[r2SCAN+D3(BJ)] TiS2O6 in No. 164, same cell size and shape as ZrS2O6: average nearest-neighbor distance = 1.584 Å, mean distance d_avg of the 6 nearest atoms from the Ti site = 1.977 Å
[HSE06+D3] AlGaS2Se in Cmc21, +1.6% biaxial strain in the (010) plane, other dimensions held: average nearest-neighbor distance = 2.317 Å, shortest Ga–neighbor distance in the first coordination shell = 2.238 Å, distance from Ga to its farthest first-shell neighbor = 2.388 Å
[r²SCAN] Ru12AlSi3 in No. 123, same cell size and shape as Ni12AlSi3: average nearest-neighbor distance = 2.452 Å, mean distance d_avg of the 12 nearest atoms from the Ru site = 2.460 Å
[r²SCAN] Pt2SSe3, 2D sheet, same cell size and shape as Ge2SSe3: average nearest-neighbor distance = 2.435 Å, thickness between the outermost atoms = 2.825 Å, mean distance d_avg of the 6 nearest atoms from the Pt site = 2.463 Å